First-principles data

1. ordered Hf0.25Zr0.75Zn2 (P3m1): LDA density of states within about 0.4 eV of the Fermi level 0.974 states/eV per atom
2. BeBr3Tl(0 0 1) surface (C2/m), slab thickness = 21.7 Å: HSE06 mean distance to the nearest neighbour 2.383 Å, distance between the film's outermost nuclei 20.11 Å, shortest distance between two atoms 2.129 Å
3. BrFeO3Sr2 (P4/nmm): r²SCAN+D3(BJ) magnetic moment 0.70 μB/atom
4. wolframite-type FeO4W(0 0 1) surface, slab thickness = 9.8 Å: r²SCAN+rVV10 largest spin moment on one atom 3.534 μB